Calculated properties

crystal; system; theory; remark; I_IR per cell (E ⊥ surface) [km/mol]
α-cristobalite SiO2(101) with 4.9 single silanols per nm²; band of the O-H stretch of weakly hydrogen-bonded OH bonded to Si (2 modes per cell) at the reacting site after the step Al-O-H* + HfCl4 → Al-O-HfCl3* + HCl (earlier: AlMe3 monomer binds at O-H and loses Me as CH4, then H2O replaces the grafted group's Me with OH, releasing CH4 (twice)), 1.6 nm² cell; r2SCAN+rVV10; "not checked against measurements; the product may have lower forms"; 94